DFT results

compound; symmetry; case; method; remark; surface energy γ [J/m²]
trigonal Ti3C; P-3m1, No. 164; (01-13)-oriented surface; PBEsol; -; 2.3
KNbS2; P63/mmc; (0001) surface; r2SCAN; -; 0.5
famatinite Cu3SbS4; I-42m, No. 121; (001)-oriented surface; r2SCAN+rVV10; -; 0.6
ZnAs2O4; P42/mbc; (201) surface; r2SCAN; -; 0.4
rhombohedral Li4Zn3S5; R3m, No. 160; (0001)-oriented surface; r2SCAN; may be polar; 0.5
KCuSnTe2; Pnma; (201) surface; r2SCAN+rVV10; may be polar; 0.3
tetragonal Ta2Ir2GaSb; I-42d, No. 122; (112)-oriented surface; r2SCAN+rVV10; may be polar; 2.3
monoclinic LaTa2O6; C2/m, No. 12; (20-1)-oriented surface; r2SCAN; -; 0.9
monoclinic TiSi39C40; Pm, No. 6; (001)-oriented surface; r2SCAN; may be polar; 3.7
tetragonal Th3C4Sb; I-42m, No. 121; (110)-oriented surface; r2SCAN+rVV10; -; 0.8
triclinic ordered SbTe0.5Se1.5; P1, No. 1; (100)-oriented surface; r2SCAN+rVV10; -; 0.1
rhombohedral Hf2TaW3; R-3m, No. 166; (11-23)-oriented surface; r2SCAN; -; 3.0
tetragonal tantalum borate (TaBO4); I4_1/amd, No. 141; (101)-oriented surface; r2SCAN; -; 1.0
Cu2NS4; C2/m; (100) surface; r2SCAN+rVV10; -; 0.1
trigonal CeThO4; P-3m1, No. 164; (10-14)-oriented surface; r2SCAN+rVV10; -; 1.1
ScNiCu2; Pmmn; (011) surface, no spin; r2SCAN; -; 1.7
hexagonal LiSrP; P6_3/mmc, No. 194; (10-11)-oriented surface; r2SCAN; -; 0.8
tetragonal Sc2TaN2; P4/nmm, No. 129; (001)-oriented surface; r2SCAN; -; 1.6
monoclinic LiTa4Os5; C2/m, No. 12; (31-2)-oriented surface; r2SCAN; -; 2.9
trigonal Zr2Ta3C3N; P3m1, No. 156; (10-12)-oriented surface; r2SCAN; -; 2.5
tetragonal CoPt2Zn; P4/mmm, No. 123; (112)-oriented surface; r2SCAN; -; 1.8
triclinic Ni4(NO2)(NO3)7; P1, No. 1; (011)-oriented surface; r2SCAN+U+rVV10; may be polar; 0.3
hexagonal RbLaO(CO3); P-6m2, No. 187; (21-30)-oriented surface; r2SCAN; -; 0.6
CaHf2ZrN4; P63/mmc; (10-11) surface; r2SCAN; -; 2.1